First-principles data

1. orthorhombic Lu2ZrO5 (lutetium zirconium oxide) [Cmcm], (001) surface plane, t_film = 10.7 Å: PBEsol surface energy σ 1.42 J m⁻²
2. Ag2RuBr6 (silver ruthenium bromide), V_{Ag}[0] in a sheet, 36-site supercell: WC net spin magnetisation per cell 9 μB, maximum site-projected spin moment 1.162 μB
3. orthorhombic intermetallic IrCo5Al6(010) surface [Cmmm], t_film = 6.1 Å: HISS work function 4.63 eV
4. tetragonal intermetallic WPt6Ni [P4/mmm], V_{Pt}[0] (next to 8 Pt and 4 W), 32-site supercell: HSE06 DOS within ~0.4 eV of E_F 0.471 states/eV per atom, spin polarisation of the electronic states near the Fermi level -15.46 %, maximum site-projected spin moment 1.049 μB
5. SrTeO4 [Pbcn], (100) surface, 8.4 Å film: TASK ionization energy 6.63 eV
6. ScTiRu6B [F-43m]: r2SCAN cell volume per atom 13.8 Å³ per atom
7. orthorhombic intermetallic ScTa2Ru [Immm]: PBEsol DOS within ~0.2 eV of E_F 0.743 states/eV per atom, average v_F 4.012 10⁵ m/s
8. rhombohedral calcium hafnate(10-11) surface [R-3], t_film = 9.1 Å: HSEsol (remark: doubtful: it includes the strain energy of another functional's geometry) surface energy σ 1.44 J m⁻²